According to a learned potential (on structures that it relaxed and DFT didn't), TaLaNaRbO5 (P4/nmm) (ion: Na, by: vacancy, directions: 1) has a migration barrier for Na by vacancies along the easiest path, by a learned potential of 2.84 eV.